DFT results

reaction TaI5(g) + 2 SiCl4(g) + 13/2 H2(g) → TaSi2(s) + 8 HCl(g) + 5 HI(g); rev-vdW-DF2 (remark: this method missed its lab check, putting depositions too far uphill); ΔE_elec of reaction 7.89 eV; reaction Gibbs energy at 200 °C with all gaseous species at partial pressures of 1 bar 5.05 eV; reaction Gibbs energy at 300 °C with all gaseous species at partial pressures of 1 bar 4.49 eV; reaction Gibbs energy at 400 °C with all gaseous species at partial pressures of 1 bar 3.93 eV
non-crystalline TiO₂ with 4.1 surface OH groups per square nanometer, reaction O-H* + Ti(NMe2)4 → O-Ti(NMe2)3* + HNMe2 (Ti(NMe2)4 = tetrakis(dimethylamido)titanium), 1.46 nm² cell, gas at 10 Pa; transition-state theory on ωB97M-V//r2SCAN+rVV10 (remark: r2SCAN+rVV10 missed its lab check on sticking probabilities; an upper limit; no saddle was found; one patch of a glass that a learned potential made); log10 of the net rate per site in s⁻¹ at 150 °C, ignoring competing reactions 4.2; log10 of the net rate per site in s⁻¹ at 250 °C, ignoring competing reactions 4.2; log10 of the net rate per site in s⁻¹ at 350 °C, ignoring competing reactions 4.1; log10 of the net rate per site in s⁻¹ at 450 °C, ignoring competing reactions 4.1
InAl7N8 (Cm), La on Al's site, an ordered alloy, on the 2a site with 4 N neighbours at a mean 1.91 Å; DD-RSH-CAM (remark: a charge may not be stable; less sure for a partly filled d or f shell); (+1/+2) defect level above the top of the valence band 0.25 eV; (+1/+2) defect level below the bottom of the conduction band 4.98 eV; (0/+1) defect level above the top of the valence band 0.92 eV; (0/+1) defect level below the bottom of the conduction band 4.30 eV
Ni on S's site in free-standing monolayer 2H-MoS2; rev-vdW-DF2 (remark: such values missed their lab check); (0/+1) defect level above the top of the valence band -0.26 eV; (0/+1) defect level below the bottom of the conduction band 1.99 eV; (+1/0) charge transition level relative to the vacuum level -6.42 eV; (−1/0) defect level above the top of the valence band 1.75 eV; (−1/0) defect level below the bottom of the conduction band -0.03 eV; (0/-1) charge transition level relative to the vacuum level -4.41 eV